Computed values

DFT (r2SCAN) gives SmCuGe (P4/nmm, #129) (remark: not the ground state; doubtful: it includes the strain energy of another functional's geometry) an E_form of -0.57 eV per atom. DFT (r2SCAN) gives RhPdIn2 (Fm-3m, #225) an E_form of -0.52 eV per atom. DFT (r2SCAN) gives YSc2SnC (P4/mmm) an E_form of -0.88 eV per atom. r2SCAN+rVV10 gives Au2CuSb4 (R-3m, #166) an E_form of 0.06 eV per atom. PBEsol+SOC gives Pd2C (I4/mcm) (remark: doubtful: it includes the strain energy of another functional's geometry) an E_form of 0.84 eV per atom. DFT-LDA predicts that C16H24Br4CuN2 (C2, #5) (remark: doubtful: it includes the strain energy of another functional's geometry) has an E_form of -0.32 eV per atom. DFT (r2SCAN) gives Pb4BiSbBr2 (P2/m, #10) an E_form of -0.47 eV per atom. DFT (r2SCAN) predicts that Nb5MoSi2 (P-4m2, #115) (remark: doubtful: it includes the strain energy of another functional's geometry) has an E_form of -0.42 eV per atom. DFT-LDA predicts that HfTaNb (P3m1, #156) (remark: doubtful: it includes the strain energy of another functional's geometry) has an E_form of 0.06 eV per atom. MACE-MPA-0 (machine-learned potential) predicts that Cu8Ru (I4/mmm, #139) has an E_form of 0.12 eV per atom. WC predicts that YCuAlGa (Cmc21, #36) (remark: doubtful: it includes the strain energy of another functional's geometry) has an E_form of -0.51 eV per atom. RPA@r2SCAN predicts that FeIr2Al3 (P4/mmm, #123) (remark: doubtful: it includes the strain energy of another functional's geometry) has an E_form of -0.77 eV per atom. hybrid DFT (HSE06) gives Nb2HfTaC2N2 (C2/m, #12) an E_form of -1.04 eV per atom. WC gives Co3Ru7 (C2/m, #12) (remark: doubtful: it includes the strain energy of another functional's geometry) an E_form of 0.15 eV per atom. DFT (PBEsol) predicts that Pb2ScBiO6 (Fm-3m) has an E_form of -1.60 eV per atom. DFT (PBEsol) gives Co3In2 (P-3m1, #164) an E_form of 0.19 eV per atom.